Zr6RhAl2 in P-62m, substitutional Si on the Al site, 1 of 6 replaced
functional: PBEsol
near-Fermi-level density of states (DOS, window half-width ≈ 0.4 eV): 0.986 states/eV per atom

CuInGe2O6 in R3, substitutional Al on the Ge site (site 1 of 2), 1 of 8 replaced
functional: SOGGA
near-Fermi-level density of states (DOS, window half-width ≈ 0.4 eV): 0.661 states/eV per atom

TiNb2Ga4 in I4/mmm, neutral Ga vacancy, 28-atom host supercell
functional: r2SCAN
near-Fermi-level density of states (DOS, window half-width ≈ 0.4 eV): 0.492 states/eV per atom

Fe4Pt5Pd in P4/mmm
functional: LAK
near-Fermi-level density of states (DOS, window half-width ≈ 0.4 eV): 0.622 states/eV per atom
spin polarization around the Fermi energy: -51.26 %
largest atomic spin magnetic moment: 3.363 μ_B

Ca2Pt3AgGe4 in P-4m2
functional: r2SCAN
near-Fermi-level density of states (DOS, window half-width ≈ 0.4 eV): 0.416 states/eV per atom

MoPt2Ge3 in Pmc21
functional: PBEsol
near-Fermi-level density of states (DOS, window half-width ≈ 0.4 eV): 0.255 states/eV per atom

α-SnO, substitutional Pb on the Sn site, 1 of 16 replaced
functional: LDA
near-Fermi-level density of states (DOS, window half-width ≈ 0.4 eV): 0.055 states/eV per atom

La2GaAlSi4 in Amm2
functional: r2SCAN
near-Fermi-level density of states (DOS, window half-width ≈ 0.4 eV): 0.427 states/eV per atom

Au4AgCu2Sn5 in P3m1, neutral Cu vacancy (next to 3 Ag, 2 Au and 3 Sn), 36-atom cell
functional: HSE06
near-Fermi-level density of states (DOS, window half-width ≈ 0.4 eV): 0.334 states/eV per atom

MoAs2 in Cmc21
functional: r2SCAN
near-Fermi-level density of states (DOS, window half-width ≈ 0.4 eV): 0.230 states/eV per atom

Mg2WPd9 in P4/mmm, neutral W-on-Mg antisite, 48-atom host supercell
functional: r²SCAN-L
near-Fermi-level density of states (DOS, window half-width ≈ 0.4 eV): 0.516 states/eV per atom

Ti6TaCo5 in Immm, neutral Co vacancy (site 1 of 3), 24-atom cell
functional: optB88-vdW
near-Fermi-level density of states (DOS, window half-width ≈ 0.4 eV): 1.012 states/eV per atom
net spin magnetic moment per cell: 0.006 μ_B
largest atomic spin magnetic moment: 0.003 μ_B

Cu3SbTe4 in Pmn2_1
functional: HSE06
near-Fermi-level density of states (DOS, window half-width ≈ 0.4 eV): 0.215 states/eV per atom

Hf3Co4Ge4 in C2/m, substitutional Ti on the Hf site (6-fold site), 1 of 9 replaced
functional: r2SCAN
near-Fermi-level density of states (DOS, window half-width ≈ 0.4 eV): 0.644 states/eV per atom

YZr2Zn in P4mm
functional: r2SCAN
near-Fermi-level density of states (DOS, window half-width ≈ 0.4 eV): 1.013 states/eV per atom

La2Au3Al4Ge in P-4m2
functional: HISS
near-Fermi-level density of states (DOS, window half-width ≈ 0.4 eV): 0.301 states/eV per atom

Pt2Se3 in C2/m, neutral Se vacancy (site 2 of 3), 30-atom host supercell
functional: r²SCAN-L
near-Fermi-level density of states (DOS, window half-width ≈ 0.4 eV): 0.366 states/eV per atom

Zr2InN in P2_1/m, substitutional C on the N site, 1 of 8 replaced
functional: PBEsol
near-Fermi-level density of states (DOS, window half-width ≈ 0.4 eV): 0.505 states/eV per atom

LaY2In9 in P4/mmm, substitutional Pb on the In site (site 3 of 4), 1 of 18 replaced
functional: r²SCAN+SOC
near-Fermi-level density of states (DOS, window half-width ≈ 0.4 eV): 0.431 states/eV per atom

Sc3AgIn2 in P-3m1
functional: MS-PBEl
near-Fermi-level density of states (DOS, window half-width ≈ 0.4 eV): 0.741 states/eV per atom

VNi2Si3 in P-4m2, substitutional Ti on the vanadium site, 1 of 4 replaced
functional: r²SCAN+SOC
near-Fermi-level density of states (DOS, window half-width ≈ 0.4 eV): 0.523 states/eV per atom

VMoRu6 in Amm2
functional: LDA
near-Fermi-level density of states (DOS, window half-width ≈ 0.4 eV): 1.116 states/eV per atom

Ir2ZnGa in Fm-3m, substitutional Ge on the Ga site, 1 of 8 replaced
functional: HSE12s
near-Fermi-level density of states (DOS, window half-width ≈ 0.4 eV): 0.191 states/eV per atom

hcp Al in P6_3/mmc
functional: LDA
near-Fermi-level density of states (DOS, window half-width ≈ 0.4 eV): 0.415 states/eV per atom

TaVN in P3m1, substitutional Nb on the Ta site, 1 of 9 replaced
functional: HSE06
near-Fermi-level density of states (DOS, window half-width ≈ 0.4 eV): 0.378 states/eV per atom

Pd2CoNiSn8 in I4/mmm
functional: revTPSS
near-Fermi-level density of states (DOS, window half-width ≈ 0.4 eV): 0.424 states/eV per atom

Hf3GaC2 in P6_3/mmc, neutral Ga-on-Hf antisite (6-fold site), 36-atom host supercell
functional: HSE06
near-Fermi-level density of states (DOS, window half-width ≈ 0.4 eV): 0.201 states/eV per atom

Mg4Au2Sn in R-3m, In substituting for Sn, 1 in 4
functional: LDA
near-Fermi-level density of states (DOS, window half-width ≈ 0.4 eV): 0.332 states/eV per atom

MgPd2Al2 in P-1
functional: SOGGA
near-Fermi-level density of states (DOS, window half-width ≈ 0.4 eV): 0.369 states/eV per atom

La2RhSe in R-3m, substitutional S on the Se site, 1 of 7 replaced
functional: HSE06
near-Fermi-level density of states (DOS, window half-width ≈ 0.4 eV): 0.468 states/eV per atom

OsRu2Pd4 in C2/m
functional: r²SCAN+SOC
near-Fermi-level density of states (DOS, window half-width ≈ 0.4 eV): 1.088 states/eV per atom

La4HfAs5 in I4
functional: r2SCAN
remark: doubtful: the cell isn't fully relaxed
near-Fermi-level density of states (DOS, window half-width ≈ 0.4 eV): 0.253 states/eV per atom